La10Si8N3 in P-62m by r2SCAN meta-GGA → average volume per atom 23.9 A^3/atom
MgPd2Cu in I4/mmm by r2SCAN meta-GGA → average Bader charge of Mg 1.60 e, average Bader charge of Pd -0.84 e, average Bader charge of Cu 0.08 e